| compound | symmetry | system | method | distance from the Sb atom to its nearest neighbour, Se (charge +1) [Å] | displacement of the Sb atom from the lattice site (charge +1) [Å] |
|---|---|---|---|---|---|
| rock-salt lead selenide | Fm-3m, No. 225 | antimony-for-lead substitution (Sb(Pb)) | HSE06 | 2.66 | 0.23 |